Simulation summary

ZrO2 (polar orthorhombic, No. 29) doped with Mg and W on 6.25% and 6.25% of the cation sites respectively, zero stress, single Zr28Mg2W2O64 SQS, homogeneous polarization switching via Pbcm, O ions crossing the cation planes; DFT (LDA) (remark: not checked against measurements); polarization reversal barrier: 118.5 meV per formula unit; reaction energy of polarization switching, E_final − E_initial, without dopant rearrangement: 1.7 meV per formula unit; spontaneous polarization Ps (half the switched charge along c): 67.8 μC/cm2
Hf0.5Zr0.5O2, polar orthorhombic Pca21 structure, O sublattice 1.56% vacant with no charge compensation, (111) film, 0% biaxial strain, one Hf16Zr16O63 SQS, lowest-barrier unconstrained switching path found, 32 f.u.; DFT (LDA) (remark: not checked against measurements; a path that begins at a vacancy wasn't tried); polarization reversal barrier: 52.9 meV per formula unit
Mg and Ge co-doped wurtzite GaN (12.5% and 12.5% of cation sites, respectively), stress-free, one Ga36Mg6Ge6N48 SQS, homogeneous ferroelectric reversal along the path through the layered-hexagonal nonpolar reference; DFT-r2SCAN (remark: not checked against measurements); polarization reversal barrier: 422.6 meV per formula unit; reaction energy of polarization switching, E_final − E_initial, without dopant rearrangement: 0.1 meV per formula unit; spontaneous polarization Ps (half the switched charge along c): 132.0 μC/cm2
Al,Gd-codoped polar orthorhombic (Pca2_1) Hf0.5Zr0.5O2 with Al on 3.12% and Gd on 3.12% of the cation sites and compensating vacancies on 1.56% of the O sites, fully relaxed, one Hf15Zr15AlGdO63 SQS, lowest unconstrained polarization switching pathway found for 32 f.u.; r²SCAN+rVV10 (remark: not checked against measurements); polarization reversal barrier: 25.2 meV per formula unit
Ga and Gd co-doped wurtzite AlN (4.17% and 4.17% of cation sites, respectively), fully relaxed, one Al44Ga2Gd2N48 SQS, lowest unconstrained polarization switching pathway found for 48 f.u.; DFT (LDA) (remark: not checked against measurements); polarization reversal barrier: 88.4 meV per formula unit
Mg and Si co-doped wurtzite GaN (8.33% and 8.33% of cation sites, respectively), (0001) film, +2% biaxial strain, one Ga40Mg4Si4N48 SQS, lowest-barrier unconstrained switching path found, 48 f.u.; r²SCAN+rVV10 (remark: not checked against measurements); polarization reversal barrier: 97.6 meV per formula unit
Sr and Si co-doped wurtzite AlN (8.33% and 8.33% of cation sites, respectively), stress-free, one Al40Sr4Si4N48 SQS, homogeneous ferroelectric reversal along the path through the layered-hexagonal nonpolar reference; HSE06 on r²SCAN+rVV10 geometries (remark: not checked against measurements); polarization reversal barrier: 313.9 meV per formula unit
polar orthorhombic (Pca21) Hf0.5Zr0.5O2 with Mg on 3.12% of the cation sites and compensating vacancies on 1.56% of the O sites, (001) film at +3% biaxial strain, one quasi-random Zr16Hf15MgO63 cell, uniform polarization reversal with the polar and spacer layers swapping roles; HSE06 on r²SCAN+rVV10 geometries (remark: not checked against measurements; the path passes a structure below both polar states; may be too low, as this method's own top may lie elsewhere); polarization reversal barrier: 3.4 meV per formula unit
polar Pca2₁ phase of HfO2 with 12.5 cat.% Gd and F on 6.25% of anion sites, zero stress, single Hf28Gd4O60F4 SQS, homogeneous polarization switching via Pbcm, O ions crossing the cation planes; DFT (LDA) (remark: not checked against measurements); polarization reversal barrier: 151.9 meV per formula unit; reaction energy of polarization switching, E_final − E_initial, without dopant rearrangement: 12.4 meV per formula unit; spontaneous polarization Ps (half the switched charge along c): 63.5 μC/cm2
Hf0.5Zr0.5O2 (polar orthorhombic, No. 29) doped with Sc and P on 3.12% and 3.12% of the cation sites respectively, zero stress, single Hf15Zr15ScPO64 SQS, homogeneous polarization switching via Pbcm, O ions crossing the cation planes; HSE06 on r²SCAN+rVV10 geometries (remark: not checked against measurements); polarization reversal barrier: 184.2 meV per formula unit
As-doped wurtzite Al0.67Sc0.33N (8.33% anion substitution), fully relaxed, one Al32Sc16N44As4 SQS, lowest unconstrained polarization switching pathway found for 48 f.u.; r²SCAN+rVV10 (remark: not checked against measurements); polarization reversal barrier: 55.8 meV per formula unit
wurtzite GaN with Be on 25% of the cation sites and Si on 25% of the cation sites, stress-free, one quasi-random Ga24Be12Si12N48 cell, uniform polarization reversal through the layered hexagonal structure; HSE06 on r²SCAN+rVV10 geometries (remark: not checked against measurements); polarization reversal barrier: 484.0 meV per formula unit